We ran PET-OMat-S (machine-learned potential) on a Mo dopant on a Fe site in orthorhombic FeSc$_3$C$_3$ in No. 63 (1 in 4) and found that its ΔE$_{sub}$ is 0.1 eV. When Pd substituting for Au (next to 10 Au and 2 Cr) in CrAu8 in I4/mmm (1 in 24) is calculated with DFT-PBEsol, the ΔE$_{sub}$ is -0.3 eV.